Computed values

Compound, Space group, System, Method, Mean atomic volume [Å³ per atom]
orthorhombic PtNiGeSi, Pmn2_1, -1.5% axial strain in the [010] direction, DFT (PBEsol), 14